Computed values

Q: What does ωB97M-V//ωB97X-D3(BJ) give for gaseous GeH2Cl (name: chlorogermyl radical) (remark: not checked against measurements)?
A: The vertical ionisation energy (VIE) is 8.93 eV, the adiabatic ionisation energy is 7.95 eV, the vertical electron affinity is 1.52 eV, the EA (adiabatic) is 2.33 eV and the anion vertical electron detachment energy (VEDE) is 2.93 eV.

Q: What does B2GP-PLYP-D3(BJ)//ωB97X-D3(BJ) give for gaseous GaMe2(NSi2H6) (name: (disilylamido)dimethylgallium)?
A: The vertical ionisation energy (VIE) is 9.38 eV.